Computed values

Mg3SiTe [Pm-3m, #221] was studied in GGA-PBEsol, where its maximum zone-centre phonon frequency ω_max of the modelled cell equals 469.9 cm-1.